Simulation summary

We ran LDA on r2SCAN+rVV10 geometries on a free-standing (101) film of 6 cation layers cut from tetragonal (P42/nmc) HfO2 (indexed on a 3.6 × 3.6 × 5.2 Å cell, with 2 H2O taken up on each face, doped with 1 Ti for Hf per 45 Å² cell, dopants in the outermost cation layer at the face with the lower vacuum level before doping) (remark: the same calculation in r2SCAN+rVV10 missed its lab check; includes the doped film's leaving its phase) and found that its segregation energy ΔE_seg with respect to the slab's middle layers (negative values favour segregation) is -0.200 eV per Ti.

We ran LDA on r2SCAN+rVV10 geometries on a free-standing (-111) film of 6 cation layers cut from monoclinic (P21/c) Hf0.5Zr0.5O2 (Hf and Zr in alternate planes, with 2 H2O taken up on each face, doped with 1 Ti for Hf per 44 Å² cell, dopants in the outermost cation layer at the face with the higher vacuum level before doping) (remark: the same calculation in r2SCAN+rVV10 missed its lab check) and found that its segregation energy ΔE_seg with respect to the slab's middle layers (negative values favour segregation) is -0.154 eV per Ti.

We ran r2SCAN+rVV10 on a free-standing (111) slab of polar orthorhombic (Pca21) ZrO2 with 6 cation layers (polar axis c, with 1 × (OH⁻ added on the positive face and H⁺ added on the negative face), doped with 1 Ti for Zr per 46 Å² cell, dopants in the outermost cation layer at the polarization's positive face) (remark: this method missed its lab check) and found that its segregation energy ΔE_seg with respect to the slab's middle layers (negative values favour segregation) is -0.340 eV per Ti.